Calculated properties

Task: estimate the r2SCAN result for a Ga atom (bonded to 4 O; 3.95 Å from the defect) at an O vacancy (charge +2; the missing O was bonded to 2 In, 1 Ga and 1 Zn; nearest metals Ga at 2.1 Å, In at 2.2 Å, In at 2.7 Å, Zn at 2.9 Å and Ga at 3.1 Å) in amorphous InGaZnO4 of low density (4.75 g/cm³) (remark: such values missed their lab check; a learned potential made the glass; includes a lasting rearrangement of the glass).
Answer: quadrupole coupling C_Q of ⁷¹Ga -18.2 MHz and field-gradient asymmetry η 0.43

Q: What does r2SCAN give for a Ga atom (bonded to 4 O at 1.84 to 1.90 Å) in amorphous Ga2O3 (undefected host, quenched structure no. 3) (remark: such values missed their lab check; a learned potential made the glass; the sign means little, as η is near 1)?
A: The quadrupole coupling C_Q of ⁷¹Ga is 15.3 MHz and the field-gradient asymmetry η is 0.92.